We ran ωB97M-V//ωB97X-D3(BJ) on the gas-phase dissociative ionization e⁻ + CoCl2(OMe2) → CoCl2 + Me2O⁺ + 2 e⁻ (remark: not checked against measurements) and found that its thermochemical threshold energy at 0 K is 10.61 eV.
When the gas-phase dissociative ionization e⁻ + SnMe3(OSiH3) → SnMe3 + SiH3O⁺ (rearranged) + 2 e⁻ is calculated with PBE0-D3(BJ)//ωB97X-D3(BJ) (remark: not checked against measurements), the thermochemical threshold energy at 0 K is 10.50 eV.
We ran CCSD(T)//ωB97X-D3(BJ) on the gas-phase ion-pair formation e⁻ + ZnH(OiPr) → Zn(OiPr)⁺ + H⁻ + e⁻ (remark: not checked against measurements) and found that its thermochemical threshold energy at 0 K is 10.74 eV.
When dissociative electron attachment to gas-phase ReO₂Cl₂ yielding ReO₂Cl⁻ + Cl is calculated with r2SCAN-D4//ωB97X-D3(BJ) (remark: not checked against measurements), the thermochemical threshold energy at 0 K is 1.11 eV.
When the electron-induced dipolar dissociation of gaseous WF₃(NH₂) into WF₃⁺ and NH₂⁻ is calculated with PBE0-D3(BJ)//ωB97X-D3(BJ) (remark: not checked against measurements; a ground state's spin is unsure), the thermochemical threshold energy at 0 K is 11.53 eV.
We ran PBE0-D3(BJ)//ωB97X-D3(BJ) on the CoI₂⁺ + O + 2e⁻ channel in electron ionization of gaseous CoOI₂ (remark: not checked against measurements; a ground state's spin is unsure; an electronic state is unsure) and found that its thermochemical threshold energy at 0 K is 11.13 eV.
We ran ωB97M-V//ωB97X-D3(BJ) on the gas-phase dissociative electron attachment e⁻ + PtMe → Pt + CH3⁻ (remark: not checked against measurements; a ground state's spin is unsure) and found that its thermochemical threshold energy at 0 K is 2.89 eV.
When the gas-phase ion-pair formation e⁻ + V(iPr)Cl3 → V(iPr)Cl2⁺ + Cl⁻ + e⁻ is calculated with B2GP-PLYP-D3(BJ)//ωB97X-D3(BJ) (remark: not checked against measurements; spin-contaminated), the thermochemical threshold energy at 0 K is 7.88 eV.
When the gas-phase dissociative electron attachment e⁻ + InMe2(CH2tBu) → InMe2 + CH2tBu⁻ is calculated with r2SCAN-D4//ωB97X-D3(BJ) (remark: not checked against measurements), the thermochemical threshold energy at 0 K is 2.36 eV.
When the gas-phase dissociative electron attachment e⁻ + Hf(MeCp)(NMe2)3 → Hf(NMe2)3⁻ + MeCp is calculated with ωB97M-V//ωB97X-D3(BJ) (remark: not checked against measurements), the thermochemical threshold energy at 0 K is 4.30 eV.
We ran PBE0-D3(BJ)//ωB97X-D3(BJ) on the gas-phase electron-impact dissociative ionization BH₃(CO) + e⁻ → H⁺ + BH₂(CO) + 2e⁻ (remark: not checked against measurements) and found that its thermochemical threshold energy at 0 K is 16.80 eV.
When the gas-phase ion-pair formation e⁻ + GeHMe2Cl → GeMe2Cl⁺ + H⁻ + e⁻ is calculated with B2GP-PLYP-D3(BJ)//ωB97X-D3(BJ) (remark: not checked against measurements), the thermochemical threshold energy at 0 K is 9.85 eV.